1. (100) orthorhombic lanthanum vanadite surface, thickness t = 11.0 Å: DFT-HSE06 (remark: not the ground state) E_vac − E_VBM 4.10 eV
2. BiPSc₂ in P6₃/mmc, No. 194: DFT-HSE06 N(E) within ~0.2 eV of EF 0.336 states/eV per atom
3. (101̄0) Cu₂NiZn₃ surface in P3̄m1, No. 164, thickness t = 10.6 Å: DFT-r2SCAN theoretical Eg 0.00 eV
4. InNi₂Np₂ in P4/mbm, No. 127: DFT-HSE06 (remark: not the ground state) N(E) within ~0.2 eV of EF 0.607 states/eV per atom, spin polarization around the Fermi energy 30.17 %, largest local magnetic moment (spin contribution) 3.556 μB
5. (110) ordered NiGa₀.₈Al₀.₂ surface in P4/mmm, No. 123, thickness t = 8.2 Å: HSEsol (remark: doubtful: it includes the strain energy of another functional's geometry) E_surf 1.57 J m-2
6. CdPb₅Se₃Te₃ in P1, No. 1, Sb(Te) center (next to 1 Cd and 5 Pb), site fraction 1/6: PET-OMAD-S (machine-learned potential) energy of substitution 1.07 eV
7. HfSeTe in C2/m, No. 12, ultrathin sheet, 2 layers thick: HSE06+D3(BJ) theoretical Eg 0.46 eV
8. (100) barium trisulfide surface in Aea2, No. 41, thickness t = 10.3 Å: HISS E_vac − E_VBM 5.23 eV
9. PSc₂Te₂ in R3̄m, No. 166, ultrathin sheet, 3 layers thick: DFT (LDA) E_vac − EF 5.68 eV
10. Au₄Ba₁₅Ga₄Y in I4mm, No. 107: DFT-PBEsol N(E) within ~0.4 eV of EF 0.946 states/eV per atom
11. Al₂Co₂Si in P3̄m1, No. 164: DFT (LDA) N(E) within ~0.4 eV of EF 0.578 states/eV per atom
12. zirconium diiodide, Cl(I) center (site 1 of 2) in a sheet, site fraction 1/24: DFT-HSE06 theoretical max. energy gap near EF 0.874 eV, theoretical energy gap between occupied and unoccupied states 0.874 eV